Simulation summary

With DFT-PBEsol, we obtain for AlAs5Ga2In2 [I-4m2] an incompressibility of 64 GPa. Calculations on ordered In0.5Ga1.5Te5 [Cm] with r2SCAN+D3(BJ) yield a ρ of 5.702 g cm⁻³, a mean nearest-neighbour distance of 2.693 angstrom, an a-axis length of 16.29 angstrom, a b lattice parameter of 4.202 angstrom, a c of 13.62 angstrom and a lattice parameter β (conventional cell) of 91.13 degrees. Calculations on BaS4SnSr [Ama2] with MACE-MPA-0 (machine-learned potential) yield a polycrystalline shear wave velocity of 2.020 km s⁻¹ and a Debye temperature from elastic wave velocities of 216.4 K. With HISS, we obtain for MoReS6Ti [Cm] (under 3 GPa pressure) a calculated band gap Eg of 0.00 eV. With PET-MAD-S 1.6 (machine-learned potential), we obtain for AgIn2PSe2 [I-4m2] (+1% equibiaxial strain in (001), other strain components zero) a lowest Γ-point phonon frequency excluding acoustic modes (imaginary reported as negative) of 33.17 1/cm. With DFT-PBEsol, we obtain for Ba4PbSe4Te [I4/m] (constrained to the Sr4PbTeSe4 lattice) a lowest Γ-point phonon frequency excluding acoustic modes (imaginary reported as negative) of 34.05 1/cm, a mean electronic dielectric constant ε∞ of 8.143, a directionally averaged long-wavelength refractive index of 2.853 and a refractive index difference ne − no of 0.459. With DFT (LDA), we obtain for I6Pb2V [C2/m] an atomic volume of 36.8 Å³/atom. Calculations on SiSSe [I212121] with DFT-r2SCAN (remark: without LO-TO splitting) yield a highest Γ-point phonon frequency of 531 1/cm.